Task: estimate the DFT-r2SCAN result for Ni$_{2}$Al (Pnma, #62).
Answer: colour CIELAB (L*) 78, colour CIELAB (a*) 1, colour CIELAB (b*) 10 and colour CIELAB (C*) 10

Q: What does r2SCAN+rVV10 give for Cs$_{3}$Ag$_{2}$PdCl$_{9}$ (P$\bar{3}$m1, #164)?
A: The electrons per atom (filled shells, Cs 5p) is 6.0, the band centre from the Fermi level (filled shells, Cs 5p) is -6.78 eV, the electrons per atom (filled shells, Ag 4d) is 9.7, the band centre from the Fermi level (filled shells, Ag 4d) is -3.11 eV, the electrons per atom (filled shells, Pd 4d) is 8.5 and the band centre from the Fermi level (filled shells, Pd 4d) is -3.30 eV.

Task: estimate the DFT-HSE06 result for AgMnS$_{2}$ (P$\bar{1}$, #2).
Answer: calculated band gap 0.67 eV

Q: What does DFT-r2SCAN give for Rh$_{5}$IrZn$_{6}$ (Cmmm, #65)?
A: The volume is 13.3 Å³/atom.

Task: estimate the DFT-r2SCAN result for TlCuMnSe$_{2}$ (I$\bar{4}$m2, #119).
Answer: Neel temperature 205 K, mean field temperature 481 K, Curie Weiss temperature -475 K, magnon bandwidth 54 meV, fastest magnon speed 23 km/s and slowest magnon speed 0.26 km/s

Q: What does r2SCAN+U give for HgZnNi2F8 (Cmmm)?
A: The electrons per atom (filled shells, F 2p) is 5.7 and the band centre from the valence band top (filled shells, F 2p) is -3.10 eV.

Task: estimate the DFT-r2SCAN result for La$_{4}$Sn$_{2}$O (I4/mmm, #139).
Answer: net spin moment (with spin-orbit coupling) 1.55 μB per formula unit

Task: estimate the DFT-r2SCAN result for Fe$_{3}$Ni$_{6}$Ga (P2$_{1}$/m, #11).
Answer: resistivity times mean free path along worst axis 15.7 ×10⁻¹⁶ Ω m² and spin polarisation of current 80 %

Task: estimate the r2SCAN+U result for Mg6NiMnO8 (P4/mmm).
Answer: hole mass (in the ab plane) 1.8 m_e

Task: estimate the r2SCAN+rVV10 result for In$_{2}$TaBr$_{6}$ (P$\bar{1}$, #2).
Answer: formation energy -0.88 eV/atom

Task: estimate the DFT-r2SCAN result for PtB (P$\bar{1}$, #2).
Answer: resistivity times mean free path along worst axis 21.0 ×10⁻¹⁶ Ω m²

Q: What does DFT-HSE06 give for Ag$_{4}$RhF$_{7}$ (C2/m, #12)?
A: The calculated band gap is 1.97 eV.